Calculated properties

formula, space group, method, remark, effective mass of electrons [m_e]
In3GaSb4, I-42m, HSE, -, 0.02
FeRuGa6, "Pmn2_1, no. 31", GGA-PBEsol, doubtful: the gap is so narrow that the bands may be inverted, 0.76